{"formula": "SnIrI₅", "sg": "No. 4", "xc": "r2SCAN", "shear modulus [GPa]": 5, "tensile modulus [GPa]": 11}
{"formula": "half-Heusler ScPtSb", "xc": "r2SCAN+rVV10", "formation energy from the elements [eV/atom]": -1.29}
{"formula": "InAl(PO₄)₂", "sg": "No. 12", "xc": "r2SCAN", "density [g/cm^3]": 4.24, "formation energy with respect to competing phases [meV per atom]": 17, "atomisation energy per atom [eV/atom]": 5.50}
{"formula": "Ba₆Zn₂Ta₃WO₁₈(114) surface", "sg": "No. 139", "xc": "r2SCAN", "specific surface energy [J/m²]": 1.07}
{"formula": "Zr₃NbMoMnGe₃", "sg": "No. 19", "xc": "r2SCAN", "max. atomic moment [μB]": 3.45, "saturation magnetization [T]": 0.00, "unsigned degree of spin polarisation at EF [%]": 0.00, "lowest energy among non-FM spin configurations, referenced to FM [meV per magnetic atom]": -24}
{"formula": "LaBiOS₂", "sg": "No. 166", "case": "neutral sulfur-site vacancy (V_{S}), S-rich conditions", "xc": "r2SCAN+rVV10", "E_form [eV]": 1.98}
{"formula": "Mg₄Ni₄RuRh₃In₄(110) surface", "sg": "No. 215", "xc": "r2SCAN", "ΔE_N* (r2SCAN) [eV]": -1.16, "ΔE_O* (r2SCAN) [eV]": -0.86, "E_ads(N) − E_ads(O) (r2SCAN) [eV]": -0.30}
{"formula": "Ti₄Co₇Ge", "sg": "No. 164", "xc": "r2SCAN", "density [g/cm^3]": 7.39, "formation energy with respect to competing phases [meV per atom]": 81, "atomisation energy per atom [eV/atom]": 4.93, "N(EF) [per eV per atom]": 0.77}
{"formula": "Mg₇Hg₈TcSe₈S₈", "sg": "No. 160", "xc": "r2SCAN+rVV10", "density [g/cm^3]": 5.57, "formation energy with respect to competing phases [meV per atom]": 173, "atomisation energy per atom [eV/atom]": 2.98}
{"formula": "LiCrF6", "sg": "P-1", "case": "(001) surface", "xc": "r2SCAN+U+rVV10", "ionization energy [eV]": 8.97}
{"formula": "Mg₃TeSe₂", "sg": "No. 63", "xc": "the study of doping limits (r2SCAN+rVV10, against HSE06's band edges)", "p-type doping limit relative to the valence band maximum [eV]": -0.16, "n-type doping limit below the CBM [eV]": 0.01, "larger of the n-type and p-type doping limits [eV]": 0.01}
{"formula": "HgZn₃₇MnPtTe₄₀", "sg": "No. 6", "xc": "r2SCAN+rVV10", "density [g/cm^3]": 5.85, "formation energy with respect to competing phases [meV per atom]": 28, "atomisation energy per atom [eV/atom]": 2.66, "N(EF) [per eV per atom]": 0.08}